Simulation summary

With r2SCAN+rVV10, we obtain for CuSO4·3H2O (Cc) a formation energy of -1.17 eV/atom. When CuSO4·3H2O (Cc) is measured, the formation enthalpy is -1684.3 kJ/mol for CuSO4(H2O)3 (bonattite, 298.15 K).

Calculations on Ni13Ir3 (Amm2, #38) with r2SCAN yield a N_3d(E_F) of Ni in states/(eV·Ni atom) of 1.13 and a N_5d(E_F) of Ir in states/(eV·Ir atom) of 0.99.

Calculations on Li3LaBi2 (P-3m1, #164) with HSE06 yield a calculated energy band gap of 0.35 eV.

Calculations on NaH3 (C2/m, #12) with r2SCAN+rVV10 yield an n-type DOS effective mass of 1.1 mₑ, an effective density of states in the conduction band at 300 K of 2.9e+19 cm⁻³, an energy distance from the lowest conduction band to the next of 1.07 eV, an effective mass of holes of 1.6 mₑ, a m*_DOS,h of 3.5 mₑ and an effective valence band density of states (300 K) of 1.6e+20 cm⁻³.

With r2SCAN, we obtain for La11Y5O24 (C2, #5) a 2p orbital population per O atom (occupied states) of 4.8 and a barycentre of the filled part of the O 2p band referenced to the valence band edge E_v of -1.31 eV.

With r2SCAN+U, we obtain for Cu2Te2O5Cl2 (P-4, #81) a 3d orbital population per Cu atom (occupied states) of 9.2, a barycentre of the filled part of the Cu 3d band referenced to the valence band edge E_v of -3.36 eV, a 5s orbital population per Te atom (occupied states) of 1.4, a barycentre of the filled part of the Te 5s band referenced to the valence band edge E_v of -8.46 eV, a 5p orbital population per Te atom (occupied states) of 1.9 and a barycentre of the filled part of the Te 5p band referenced to the valence band edge E_v of -4.51 eV.

With r2SCAN+rVV10, we obtain for LaBi (Fm-3m) a stiffness coefficient c11 of 131 GPa, a stiffness coefficient c12 of 14.2 GPa and a stiffness coefficient c44 of 19.7 GPa.

Calculations on AuBi2 (Fm-3m, #225) with r2SCAN+rVV10 yield a compression modulus of 76 GPa.

Calculations on NbFeSi (Pnma, #62) with r2SCAN yield an average iron spin moment with its induced spin polarisation included of 2.21 Bohr magnetons.

With r2SCAN+rVV10, we obtain for TbScSb (P4/nmm, #129) a D(E_F) of 0.65 per eV per atom.

With r2SCAN+rVV10, we obtain for Sr4BiNTe (I4mm, #107) a stiffness coefficient c11 of 82.8 GPa, a stiffness coefficient c12 of 14.4 GPa, a stiffness coefficient c13 of 28.1 GPa, a stiffness coefficient c33 of 69.5 GPa, a stiffness coefficient c44 of 20.3 GPa and a stiffness coefficient c66 of 31.5 GPa.

Calculations on Ba3Fe2ScO8 (P2/c, #13) with r2SCAN+U yield a 2p orbital population per O atom (occupied states) of 5.2 and an oxygen 2p band centre (filled states only, Fermi level at zero) of -2.33 eV.

With r2SCAN, we obtain for PtTiO4 (I4_1md, #109) a cell volume per atom of 10.7 A^3/atom.

With r2SCAN, we obtain for LiCuMgS2 (Pccm, #49) an n-type DOS effective mass of 0.43 mₑ, an effective density of states in the conduction band at 300 K of 7.1e+18 cm⁻³, an energy distance from the lowest conduction band to the next of 0.10 eV, an effective mass of holes of 1.5 mₑ, a m*_DOS,h of 2.6 mₑ and an effective valence band density of states (300 K) of 1e+20 cm⁻³.

With r2SCAN, we obtain for Mg3Ag (P6_3/mmc, #194) a mean ε2 over 800–2500 nm (interband only, no Drude term) of 34.

Calculations on SrMg2FeH8 (P-3m1, #164) with r2SCAN yield an absolute value of eQV_zz/h at the magnesium nucleus of 1.99 MHz, a position of the highest-frequency peak in the magnesium NQR spectrum of 0.596 MHz, an electric field gradient (EFG) V_zz at iron nuclei of 0.33 ×10²¹ V/m² and an iron electric field gradient (EFG) asymmetry parameter of 0.00.